Simulation summary

At the r2SCAN+rVV10 level, C7H8N2O3S (space group P-1) shows a CBM effective mass of 7.90 m_0.
At the r2SCAN meta-GGA level, Ba3SrO4 (space group Cmmm) shows a CBM effective mass of 0.56 m_0.